compound, space group, functional, remark, result
NdSO4Cl, "P21/c, no. 14", DFT-HSE06, 4f levels left out, computed bandgap energy 6.26 eV
InCu5Ba, "I-4m2, no. 119", DFT-r2SCAN, "metallic, and in good metals electrons carry most of the heat", "ratio of bulk to shear moduli (K/G) 3.78; longitudinal speed of sound 3.58 km/s; transverse sound velocity 1.58 km/s; average speed of sound 1.79 km/s; Debye temp. 206 K; κ_L,min 0.56 W m-1 K-1"
MgSr2P2, "Cmc21, no. 36", DFT-HSE06, -, computed E_g (direct) 2.22 eV; computed energy gap including spin-orbit interaction 1.96 eV
Li2Cd3Br8, C2/m, r2SCAN+rVV10 shifted to the HSE06 gap, -, photon energy at which the direct absorption coefficient reaches 1 μm⁻¹ 4.14 eV; computed excess of the optical onset over the energy gap 0.19 eV; photon energy at which the direct absorption coefficient reaches 10 μm⁻¹ 5.12 eV; direct absorption coefficient at 589 nm 0.00 per μm; maximum theoretical PV efficiency for a 0.5-micrometer-thick absorber (direct absorption only) 0.0 %
PuMnI6, "P-31m, no. 162", r2SCAN+U+rVV10, -, energy above the convex hull 40 meV per atom; density 5.45 g/cc; formation energy E_f calculated with spin–orbit coupling (SOC) -0.988 eV/atom
ScHf4Fe5, P4/mmm, DFT-r2SCAN, -, "ħω_p (intraband, unscreened) 3.99 eV; smallest eigenvalue of the unscreened plasma frequency tensor 3.64 eV; lowest plasmon excitation energy 16.09 eV; α_s (opaque sample) 49 %; light transmittance τ_v of a 10 nm layer 21 %; bandwidth of hyperbolic dispersion 0.00 eV"
NiLiCs2Br6, "P-3m1, no. 164", r2SCAN+U+rVV10, -, nearest-neighbour Ni–Br distance 2.52 Å; nearest-neighbour Li–Br distance 2.67 Å; nearest-neighbour Cs–Br distance 3.67 Å
PtLaF7, "P21/c, no. 14", r2SCAN shifted to the HSE06 gap, -, photon energy at which the direct absorption coefficient reaches 1 μm⁻¹ 4.94 eV; computed excess of the optical onset over the energy gap 0.14 eV; photon energy at which the direct absorption coefficient reaches 10 μm⁻¹ 7.03 eV; direct absorption coefficient at 589 nm 0.00 per μm; maximum theoretical PV efficiency for a 0.5-micrometer-thick absorber (direct absorption only) 0.0 %
AuSb2O6, P21/c, DFT-r2SCAN, -, mean atoms-in-molecules (AIM) charge on Au 1.05 e; mean atoms-in-molecules (AIM) charge on Sb 3.05 e; mean atoms-in-molecules (AIM) charge on O -1.19 e
MnNi2Br6, "C2/m, no. 12", r2SCAN+U+rVV10, -, density-of-states mass m_d* for holes 4.1 m₀; valence-band effective DOS at 300 K 2.1e+20 cm^-3; spacing between the uppermost valence band and the next one of like spin 0.11 eV
RhTlFr2F6, "Fm-3m, no. 225", DFT-r2SCAN, -, mean atoms-in-molecules (AIM) charge on Fr 0.94 e; mean atoms-in-molecules (AIM) charge on Tl 0.91 e; mean atoms-in-molecules (AIM) charge on Rh 1.63 e; mean atoms-in-molecules (AIM) charge on F -0.74 e
BaW2P2, I4/mmm, DFT-r2SCAN, -, Drude plasma energy ħΩ_p 2.93 eV; root mean square (RMS) electron velocity on the Fermi surface 4.00 ×10⁵ m/s; product of electrical resistivity ρ and carrier mean free path λ 24.4 ×10⁻¹⁶ Ω m²; plasma frequency along the direction where it is lowest 1.14 eV; largest intraband plasma frequency 3.50 eV; ρλ product along the best axis 17.4 ×10⁻¹⁶ Ω m²